Crystal; Space group; Method; Result
Sr3AlP3; Pnma; r2SCAN+rVV10 shifted to the HSE06 gap; "long-wavelength index of refraction 2.74; high-frequency dielectric constant ε_∞ 7.50; index of refraction at 589 nm 3.16; Δn(λ → ∞) 0.052; birefringence at 589 nm 0.157; photon energy at which the direct absorption coefficient reaches 1 μm⁻¹ 1.85 eV"
ScMgGe; P-62m; DFT-r2SCAN; "C_abs/V of a small sphere in water (400–700 nm) 9.6 μm²/μm³; C_abs/V of a small sphere in water (700–1350 nm) 4.7 μm²/μm³"